Simulation summary

monoclinic Fe2Y4Mg3 (P2/m) | MACE-MPA-0 (machine-learned potential) | volume: 24.7 Å3/atom
C13H9NSe (P212121), at 2 GPa | rVV10 (remark: without LO-TO splitting) | maximum zone-center phonon frequency (no LO-TO splitting): 3158 cm⁻¹
trigonal ordered Cd0.75Zn0.25S0.75Te0.25 (P3m1), at 4 GPa | DFT-HSE06 | calculated minimum direct band gap: 0.696 eV
Cd4S3Se (Pm), +4.5% shear strain between [100] and [001] | DFT-r2SCAN | harmonic average of the effective mass of holes over crystal directions: 0.421 m_e | strain energy: 2.359 meV per atom | τ_shear: 0.633 GPa